First-principles data

DFT-PBEsol gives Li2CuSbS4 in Pc, no. 7 a cell volume per atom of 20.8 Å³ per atom.
r2SCAN+D3(BJ) predicts that Bi2SbTe3 in P-3m1, no. 164 (-1.5% uniaxial strain parallel to [0001]) has a cell volume per atom of 33.7 Å³ per atom.
DFT-PBEsol gives Hf2Zr2CrN5 in Immm (spins alternating (110) planes) a cell volume per atom of 11.0 Å³ per atom.
DFT (r2SCAN) gives Ta2Nb2MoP5 in P-6m2, no. 187 (ordered, space group P-6m2, 20% unlike pairs) a cell volume per atom of 15.6 Å³ per atom.